Computed values

ordered CuAlSe0.5S1.5(001) surface (space group #5) (outermost layer S, subsurface Al, from the bulk band edges) was studied in r²SCAN, where its electron affinity equals 3.70 eV. Within r2SCAN+rVV10, tin disulfide (SnS2) (space group #166) is found to have a layer electron affinity of 5.17 eV, a layer thickness between outermost nuclei of 2.93 Å, a layer strain when freed of -0.2 %, a layer spacing in the crystal of 5.97 Å and a shortest contact between layers of 3.69 Å.